Ti2Mo3 [R-3m]
functional: DFT (PBEsol)
resistivity from phonons at 300 K (in the basal plane): 29.76 μΩ cm
resistivity from phonons at 300 K (along c): 23.20 μΩ cm
electron-phonon coupling constant λ: 0.566
electrons' mean free path at 300 K: 4.984 nm

Cd2SeS [P-4m2]
functional: DFT (PBE)
energy of mixing from CdS and CdSe in the F-43m structure: 6.035 meV/atom

ScInN2 [R-3m]
functional: vdW-DF-cx
electron effective mass: 0.40 m_e

WSiC2 [P3m1, no. 156]
functional: DFT-LDA
formation energy: 0.30 eV/atom